At the DFT-PBEsol level, a (010) slab of WRhPt3Ni (Cmcm, No. 63) (t_film = 14.0 Å) shows a work function of 4.97 eV.

According to DFT (r2SCAN), a (110) slab of Ca2LaRh (Cmcm, No. 63) (t_film = 7.5 Å) has a work function of 2.79 eV.

According to HISS, the (010) surface of Zr2Co2Al (Immm) (15.6 Å film) has a work function of 3.80 eV.

According to r2SCAN+D3(BJ), a (10-10) slab of Sc3AgAl3Ge2 (P-62m, No. 189) (t_film = 17.5 Å) has a work function of 3.26 eV.

At the mBEEF level, a (010) slab of VCr (Cmmm, No. 65) (t_film = 6.2 Å) shows a work function of 4.93 eV.

At the DFT-PBEsol level, a (11-20) film of Ti2GaN (about 9 Å thick (on the ordered crystal's own axes), with Zr for the outermost Ti) shows a work function of 3.18 eV.

At the DFT-PBEsol level, the (110) surface of Zr2AuB2 (Cmmm) (9.1 Å film) shows a work function of 3.40 eV.

At the DFT (r2SCAN) level, a (110)-oriented slab of TiNiCuAl (about 8 Å thick, with platinum in place of the outermost aluminum) shows a work function of 4.73 eV.

According to rVV10, a 2D sheet of MgZnBi (C2/m, No. 12) (1 monolayer) (remark: doubtful) has a work function of 4.17 eV.

According to hybrid DFT (HSE06), a (100) slab of AuAg2Sn (I-4m2, No. 119) (t_film = 6.5 Å) has a work function of 4.25 eV.

According to DFT-PBEsol, a (001) slab of InAlPSb (P2_1/m, No. 11) (t_film = 9.7 Å) (remark: doubtful) has a work function of 4.28 eV.

At the DFT (r2SCAN) level, a (10-10) slab of Sc3RhGa3Si2 (P-62m, No. 189) (t_film = 5.7 Å) shows a work function of 3.67 eV.

According to DFT (r2SCAN), a (001) slab of Ir2O2F3 (C2/c, No. 15) (t_film = 13.6 Å) has a work function of 6.01 eV.

According to r2SCAN+SOC, a (111) slab of Mg3Ga (Pm-3m, No. 221) (t_film = 12.5 Å) has a work function of 3.81 eV.

At the r2SCAN+rVV10 level, a (11-20) slab of Ta2RuCoSi2 (R-3m, No. 166) (t_film = 3.9 Å) shows a work function of 4.10 eV.

According to DFT (r2SCAN), a (100)-oriented slab of WRh2Cu (~8 Å slab cut parallel to the {110} planes of the tetragonal parent structure) has a work function of 4.86 eV.

According to HISS, a (101) slab of Mn3B2 (P4/mbm, No. 127) (t_film = 3.8 Å) (remark: doubtful) has a work function of 4.27 eV.

At the DFT (LDA) level, a (100) film of HfCuSi2 (about 7 Å thick, with Ni for the outermost Cu) shows a work function of 4.33 eV.

At the DFT (LDA) level, a (001) slab of TiAl12 (Im-3, No. 204) (t_film = 7.6 Å) shows a work function of 4.31 eV.

At the r2SCAN+rVV10 level, a (010) slab of Ba2SrAg (Pnma, No. 62) (t_film = 11.1 Å) shows a work function of 2.41 eV.

At the DFT-PBEsol level, a (110) slab of half-Heusler ZrPdGe (t_film = 10.8 Å) shows a work function of 4.02 eV.

At the DFT (r2SCAN) level, a (10-10) slab of La2PtSe (R-3m, No. 166) (t_film = 12.0 Å) shows a work function of 3.17 eV.

At the optB88-vdW level, a 2D sheet of NbPtS2Se2 (Pm, No. 6) (1 monolayer) (remark: doubtful) shows a work function of 5.13 eV.

According to BLYP, a (101)-oriented slab of Nb2Co (about 10 Å thick, with nickel in place of the outermost cobalt) has a work function of 3.28 eV.